HfZrTiPd4As4 in Pm was studied in r2SCAN, where its mean atomic volume equals 17.7 Å3/atom.

Within r2SCAN, K2Cr2NpS6 in C2/m is found to have a mh* along b of 4.5 m0 and an a-axis hole effective mass of 8.3 m0.

Within r2SCAN, Co2ZrSi in Cmcm is found to have an average Bader volume of Co of 14.2 Å3, an average Bader volume of Zr of 13.2 Å3 and an average Bader volume of Si of 13.7 Å3.

C13H14N6O6 in P-1 was studied in r2SCAN+rVV10, where its me* equals 22.00 m0.